First-principles data

Task: estimate the SOGGA11 result for In3As2 [P-3m1, No. 164].
Answer: mean density of states in a window of roughly ±0.2 eV centred on EF 0.328 states/eV per atom

Q: What does optB88-vdW give for Hf2PtPd [Cmmm]?
A: The mean density of states in a window of roughly ±0.2 eV centred on EF is 0.911 states/eV per atom and the Fermi-surface average of vF is 5.172 10⁵ m/s.

Q: What does HSE06 give for Zn2GaLa2Ge [P-6m2, No. 187]?
A: The mean density of states in a window of roughly ±0.2 eV centred on EF is 0.761 states/eV per atom.

Task: estimate the vdW-DF-cx result for CsCl-type AlRh.
Answer: mean density of states in a window of roughly ±0.2 eV centred on EF 0.319 states/eV per atom and Fermi-surface average of vF 5.195 10⁵ m/s

Q: What does PBEsol give for PtCuZn4 [C2/m]?
A: The mean density of states in a window of roughly ±0.2 eV centred on EF is 0.299 states/eV per atom, the modulus of rigidity (Hill average) is 41.72 GPa, the isotropic Young's modulus in the Voigt–Reuss–Hill (VRH) scheme is 114.1 GPa, the intraband plasma frequency ωp (isotropic average) is 7.416 eV, the direction-averaged resistivity scaling figure of merit (ρ0λ) is 9.041 10⁻¹⁶ Ω m² and the Poisson's ratio (Hill) is 0.368.

Q: What does optB86b-vdW give for In2Ag2Se3S [Pm, No. 6] (+2% strain applied along the [010] axis)?
A: The mean density of states in a window of roughly ±0.2 eV centred on EF is 0.055 states/eV per atom.

Task: estimate the r2SCAN result for ZnPdPtZr [Imm2, No. 44].
Answer: mean density of states in a window of roughly ±0.2 eV centred on EF 0.547 states/eV per atom and Fermi-surface average of vF 5.209 10⁵ m/s

Q: What does LDA give for ordered ScTe0.5Se1.5 [P-4m2, No. 115]?
A: The mean density of states in a window of roughly ±0.2 eV centred on EF is 0.224 states/eV per atom.

Task: estimate the BEEF-vdW result for Al3GaN3Sb [P3m1, No. 156].
Answer: mean density of states in a window of roughly ±0.2 eV centred on EF 0.144 states/eV per atom

Q: What does HSE12s give for PtAu [P-6m2, No. 187]?
A: The mean density of states in a window of roughly ±0.2 eV centred on EF is 0.504 states/eV per atom and the Fermi-surface average of vF is 7.302 10⁵ m/s.

Task: estimate the HSE06 result for Cr3Nb [Immm, No. 71] (with the lattice vectors of VCr3).
Answer: mean density of states in a window of roughly ±0.2 eV centred on EF 0.448 states/eV per atom and Fermi-surface average of vF 6.551 10⁵ m/s

Task: estimate the HSE06 result for Al2In2PSb3 [P3m1, No. 156].
Answer: mean density of states in a window of roughly ±0.2 eV centred on EF 0.025 states/eV per atom